We ran GGA-PBEsol on a (1 0 0)-oriented TaCoNi2 surface (#119) (film thickness 9.1 Å) and found that its N(E) within ~0.2 eV of E_F is 1.072 states/eV per atom.
We ran GGA-PBEsol on P at the Ge position (PGe) in scheelite ZrGeO4 (1 out of 10) and found that its cell spin magnetic moment is 1 μ_B and its largest atomic spin magnetic moment is 0.192 μ_B.
We ran HSE06 on a (1 1 0)-oriented Sc4GeTe4 surface (#12) (film thickness 3.8 Å) and found that its theoretical E_g is 0.96 eV.
We ran r²SCAN on FeRu2Ir8 (#8) (remark: not the ground state) and found that its net magnetization is 0.28 Bohr magnetons per atom.
We ran LDA on a (1 0 0)-oriented Pd7AlGe2 surface (#139) (film thickness 8.0 Å) and found that its E_vac − E_F is 4.88 eV.
When ZrMoCN (#143) is calculated with HSE12s, the N(E) within ~0.4 eV of E_F is 0.367 states/eV per atom.
We ran r²SCAN on Si at the N position (SiN) in MgHfN2 (#166) (1 out of 14) and found that its cell spin magnetic moment is 0.999 μ_B and its largest atomic spin magnetic moment is 0.213 μ_B.
We ran GGA-PBEsol on a (1 0 0)-oriented YPt2GaGe surface (#129) (film thickness 6.2 Å) and found that its surface formation energy is 1.39 J m⁻².
We ran r²SCAN on a (11-20)-oriented W2Al surface (#164) (film thickness 13.3 Å) and found that its mean distance to the closest neighbouring atom is 2.636 angstrom, its vertical distance between the film's topmost and bottommost nuclei is 11.30 angstrom and its shortest nearest-neighbor distance is 2.562 angstrom.
We ran r²SCAN on ScSbO3 (#160) and found that its electron effective mass m* is 0.61 m_e.
We ran LDA on a neutral Se vacancy (site 1 of 3) in a sheet of V2Se3 (30-atom cell, V-rich) (remark: doubtful: it includes the strain energy of another functional's geometry) and found that its defect formation enthalpy ΔH_f is 2.44 eV.
We ran r²SCAN on BaMo3Se3 (#176) and found that its N(E) within ~0.4 eV of E_F is 0.408 states/eV per atom.
We ran HSE06 on a (1 0 1)-oriented MgSc5Pt4 surface (#123) (film thickness 9.8 Å) (remark: doubtful: it includes the strain energy of another functional's geometry) and found that its surface formation energy is 1.63 J m⁻².
When a (0 1 0)-oriented CsPdCl3 surface (#72) (film thickness 13.6 Å) is calculated with HSE12+SOC (remark: doubtful: it includes the strain energy of another functional's geometry), the surface formation energy is 0.12 J m⁻².
We ran GGA-PBEsol on a (1 0 0)-oriented Ag4In5 surface (#12) (film thickness 15.0 Å) and found that its surface formation energy is 0.71 J m⁻².
When ScGa2CrO6 (#146) is calculated with r²SCAN, the formation enthalpy is -2.57 eV atom⁻¹.